Calculated properties

AM05 predicts that RuCu₅ (Cmmm) (pressurized to 5 GPa) has a density of states within about 0.2 eV of the Fermi level of 0.803 states/eV per atom.
LDA gives Al₃P₂Sb (Immm) a density of states within about 0.2 eV of the Fermi level of 0.266 states/eV per atom.
r²SCAN predicts that BaMn2Al2 (I4/mmm) has a density of states within about 0.2 eV of the Fermi level of 0.948 states/eV per atom, a shear modulus (Hill average) of 26.78 GPa, a Young's modulus (Hill average) of 66.92 GPa, a largest spin moment on one atom of 4.277 μB, a Poisson's ratio (Hill average) of 0.249 and a longitudinal speed of sound in a polycrystal of 4.402 km/s.
r²SCAN gives Sc₄SeS₂ (R3̄m) a density of states within about 0.2 eV of the Fermi level of 0.551 states/eV per atom.
LDA predicts that Hf₄N₂AsS (P6̄m2) has a density of states within about 0.2 eV of the Fermi level of 0.345 states/eV per atom.
PBEsol gives MnFe₃B₄ (Pmm2) a density of states within about 0.2 eV of the Fermi level of 0.634 states/eV per atom, a spin polarisation near the Fermi level of -37.70 %, a largest spin moment on one atom of 1.627 μB, a magnetocrystalline anisotropy (positive for an easy axis) of -0.059 meV/atom, a magnetocrystalline anisotropy per volume (positive for an easy axis) of -1.211 MJ/m³ and an orbital moment of the most magnetic element of 0.011 μB.
rev-vdW-DF2 gives W₅Al (C2/m) a density of states within about 0.2 eV of the Fermi level of 0.540 states/eV per atom.
r²SCAN gives Co2NiCu2Al5 (Cm) a density of states within about 0.2 eV of the Fermi level of 0.506 states/eV per atom.